First-principles data

wurtzite AlN (space group P63mc), Sc on Al's site next to Ti on Al's site, charge 0, spin 1/2, about Cs symmetry, nucleus: Al with 4 N at 1.85 to 1.90 Å, 3.19 Å from the atom with the most spin, mean of 2 alike; r2SCAN on HSE06 geometries; quadrupole coupling eQVzz/h of ²⁷Al: 2.46 MHz; net spin on the atom (in its Voronoi cell): 0.005 electrons